Computed values

Calculations on ZnPbLi6F12 (R-3, no. 148) with r2SCAN+rVV10 yield a magnetic moment per atom of 0.00 μ_B/atom.
With HSE, we obtain for LiNd3CuHf(SO4)4(TeO3)4 (P1) (remark: 4f moments left out; the magnetic order is undecided) a magnetic moment per atom of 0.02 μ_B/atom.